{"formula": "Cs₂K₃NpO₆", "sg": "C2/m, No. 12", "xc": "r²SCAN", "dNN(Np–O) [angstrom]": 2.02, "dNN(K–O) [angstrom]": 2.64, "dNN(Cs–O) [angstrom]": 2.97}
{"formula": "InPd₄Sc", "sg": "C2/m, No. 12", "xc": "r²SCAN", "dNN(Sc–Pd) [angstrom]": 2.74, "dNN(Pd–In) [angstrom]": 2.77}
{"formula": "C₁₀H₂₈ClN₅O₁₁S", "sg": "C2, No. 5", "xc": "r²SCAN+rVV10", "dNN(H–N) [angstrom]": 1.03, "dNN(H–O) [angstrom]": 1.04, "dNN(C–H) [angstrom]": 1.09, "dNN(C–O) [angstrom]": 1.22, "dNN(O–N) [angstrom]": 1.25, "dNN(O–S) [angstrom]": 1.48}
{"formula": "Br₂GeSc₂", "sg": "R3̄m, No. 166", "xc": "r²SCAN+rVV10", "dNN(Sc–Ge) [angstrom]": 2.69, "dNN(Sc–Br) [angstrom]": 2.79}